{"compound": "amorphous In-Ga oxide (In:Ga = 2:1)", "system": "O atom (neighbours In at 2.17 Å (which has 5 O), In at 2.18 Å (6 O), In at 2.18 Å (5 O), In at 2.29 Å (6 O)), defect-free, quenched sample 7, 1 eV broadening, energy scale calibrated to ZnO's measured peak", "method": "r²SCAN with half a core hole", "remark": "such values missed their lab check; a learned potential made the glass", "oxygen K-edge photoabsorption onset (defined by σ reaching 0.25 Mb) [eV]": 531.64, "O K-edge XAS centroid (528–548 eV) [eV]": 538.14, "O K-edge XAS peak position (1st of 2 peaks) [eV]": 533.5, "absorption peak position E_peak at the O K edge (peak 2 of 2) [eV]": 537.6}